First-principles data

We ran scalar-relativistic Hartree-Fock on an isolated pair of neutral F and Ba atoms (lowest electronic state found, relative to the separate atoms) (remark: not checked against measurements) and found that its V(r = 1.8 Å) is -2.745 eV.
When a two-atom system of uncharged He and Mn in free space (pair energy minus the sum of the isolated-atom energies, lowest state found) is calculated with scalar-relativistic PBE0 (remark: not checked against measurements), the V(r = 2 Å) is 0.709 eV, the V(r = 2.2 Å) is 0.469 eV, the V(r = 2.4 Å) is 0.303 eV, the V(r = 2.6 Å) is 0.191 eV, the V(r = 2.8 Å) is 0.117 eV and the V(r = 3 Å) is 0.069 eV.
We ran scalar-relativistic CCSD(T) on an isolated pair of neutral Ca and Os atoms (lowest electronic state found, relative to the separate atoms) (remark: not checked against measurements) and found that its V(r = 0.7 Å) is 647.8 eV, its V(r = 0.8 Å) is 380.4 eV and its V(r = 0.9 Å) is 227.1 eV.
We ran scalar-relativistic r²SCAN on a two-atom system of uncharged Zn and Zr in free space (pair energy minus the sum of the isolated-atom energies, lowest state found) (remark: not checked against measurements) and found that its V(r = 0.3 Å) is 7744.1 eV, its V(r = 0.35 Å) is 5201.4 eV, its V(r = 0.4 Å) is 3622.9 eV, its V(r = 0.45 Å) is 2578.2 eV, its V(r = 0.5 Å) is 1890.2 eV and its V(r = 0.6 Å) is 1046.2 eV.